DFT results

- Cd3In (space group Pm-3m), +2.4% biaxial strain in the (001) plane, other dimensions held: WC (remark: without LO-TO splitting) highest Γ-point phonon frequency 124 cm⁻¹
- Mg<sub>2</sub>GdAg (space group I4/mmm, no. 139): DFT-PBEsol lattice constant a 4.933 angstrom, unit-cell parameter c 7.019 angstrom, crystallographic density D<sub>x</sub> 6.099 g/cc, average nearest-neighbor distance 3.027 angstrom
- In<sub>2</sub>Ga<sub>3</sub>Al<sub>2</sub>As<sub>7</sub> (space group R3m, no. 160), on the lattice of In2Ga3Al2P7: hybrid DFT (HSE06) calculated energy band gap 1.38 eV
- BiSbS<sub>3</sub> (space group C2/m, no. 12): PBEsol+D3 calculated energy band gap 0.85 eV